First-principles data

1. Cr3Ir4MoO20 (space group P1, #1): r2SCAN meta-GGA G-modulus 94 GPa, Young's modulus 237 GPa